Simulation summary

BaFeSeO6 (P312)
functional: M08-SO
calculated electronic band gap: 6.04 eV

CaWS4 (P2/c)
functional: DFT-PBEsol
remark: doubtful: the gap is so narrow that the bands may be inverted
CBM effective mass: 1.28 m_e

zirconium nickel gallium nitride Zr₄NiGaN₂ (P6̄m2)
functional: DFT-r2SCAN
volume: 15.5 A^3/atom

lanthanum lutetium aluminum oxide LaLuAl₂O₆ (P4/mmm)
functional: SCAN0
calculated lowest direct band-gap energy E_dir: 6.289 eV